Calculated properties

## Bi2 Fe1 O6 Ru1 (R3), under biaxial strain of +1% in the (0001) plane
DFT-r2SCAN results
density of states within about 0.2 eV of the Fermi level: 0.596 states/eV per atom
spin polarisation near the Fermi level: 2.15 %
largest spin moment on one atom: 3.927 μB

## NbCu (P-6m2)
DFT-PBE results
volume: 15.7 Å³/atom